InGaAlP3 in No. 156 by GFN1-xTB (tight binding) → second-order elastic constant C44 29.09 GPa, Poisson's ratio (Hill) 0.298, Vickers hardness (empirical model) 4.970 GPa, longitudinal sound velocity v_l (polycrystalline) 5.619 km/s, aggregate shear-wave velocity V_S 3.011 km/s, θ_D from elastic constants 351.0 K
GeSi2 in No. 156 by PBEsol → lowest zone-centre optic mode frequency (negative when imaginary) 71.84 cm-1
Ba2SnPbO6 in P4/mmm by PBEsol → polycrystalline shear modulus in the Voigt-Reuss-Hill approximation 79.75 GPa, VRH Young's modulus 198.2 GPa, second-order elastic constant C11 253.2 GPa, second-order elastic constant C12 67.51 GPa, second-order elastic constant C13 65.68 GPa, second-order elastic constant C33 249.0 GPa
Ga7P5As2 in R3m by SevenNet-0 (machine-learned potential) → second-order elastic constant C44 26.54 GPa, Poisson's ratio (Hill) 0.317, Vickers hardness (empirical model) 4.360 GPa, longitudinal sound velocity v_l (polycrystalline) 4.970 km/s, aggregate shear-wave velocity V_S 2.575 km/s, θ_D from elastic constants 308.2 K
Ta2Si in No. 225 by rev-vdW-DF2 → incompressibility 171 GPa
Zn3SSeTe in No. 156 by r²SCANh → calculated electronic band gap 1.49 eV
InBAsSb in R3m, at 3 GPa by PBE → mean atomic volume 20.9 Å³ per atom
Ba2MnCoO6 in No. 123 by PBEsol → formation energy -2.03 eV per atom